Simulation summary

Task: estimate the r²SCAN result for stannite CdCu$_2$S$_4$Sn in I$\bar{4}$2m, tetragonal.
Answer: r2SCAN-calculated ε$_{inf}$ 9.91

Q: What does r2SCAN+rVV10 give for monoclinic Ag$_2$KTe$_2$ in P2$_1$/m, monoclinic?
A: The magnetic moment is 0.00 μB/atom.

Task: estimate the r2SCAN+rVV10 result for interstitial H in Pt2Bi5 in C2/c.
Answer: interstitial hydrogen binding energy -0.35 eV, volume change on inserting one H atom 5.0 Å³ and change in total magnetization of the cell upon insertion of one H atom 0.00 μ_B

Task: estimate the r²SCAN result for Mn4Al3 in C2/m.
Answer: shear modulus 57 GPa and Young's modulus 136 GPa